| crystal | symmetry | system | theory | result |
|---|---|---|---|---|
| Rh12Na2Sb7 | No. 174 | V_Sb^{0}, Sb-rich | r2SCAN | formation energy 3.28 eV |
| Zr2Hf3Si4 | No. 92 | - | r2SCAN | bulk modulus 149 GPa |
| Bi2Pb5S8 | No. 164 | V_S^{0} | r²SCAN+rVV10 | change of the net moment by a vacancy 0.00 μB |
| Sc6As2S | C2/m | (101) surface | r2SCAN | work function 2.98 eV |